Task: estimate the LDA result for tetragonal Mg5Au3(101) surface (I4/mcm) (slab thickness = 11.9 Å).
Answer: density of states within about 0.2 eV of the Fermi level 0.357 states/eV per atom

Task: estimate the r²SCAN result for tetragonal SrMg2Y(110) surface (P4/mmm) (slab thickness = 8.4 Å).
Answer: density of states within about 0.2 eV of the Fermi level 1.353 states/eV per atom

Q: What does LDA give for tetragonal CaNiGe(100) surface (P4/nmm) (slab thickness = 12.4 Å)?
A: The density of states within about 0.2 eV of the Fermi level is 0.716 states/eV per atom.

Task: estimate the WC+SOC result for RhIn2 (Fm-3m).
Answer: density of states within about 0.2 eV of the Fermi level 0.526 states/eV per atom and mean Fermi velocity 8.204 10⁵ m/s

Task: estimate the HSE06 result for the (010) surface of RuSn4 (Ccce) (11.8 Å film).
Answer: density of states within about 0.2 eV of the Fermi level 0.551 states/eV per atom

Q: What does r2SCAN+SOC give for the (100) surface of Rh3Pt7 (C2/m) (6.9 Å film) (remark: doubtful)?
A: The density of states within about 0.2 eV of the Fermi level is 1.517 states/eV per atom.

Q: What does vdW-DF give for a (110) film of PdNiCu4 (ca. 9 Å thick, outermost copper exchanged for gold)?
A: The density of states within about 0.2 eV of the Fermi level is 0.498 states/eV per atom.

Q: What does rev-vdW-DF2 give for the (0001) surface of TaIr3 (R-3m) (4.5 Å film)?
A: The density of states within about 0.2 eV of the Fermi level is 1.251 states/eV per atom.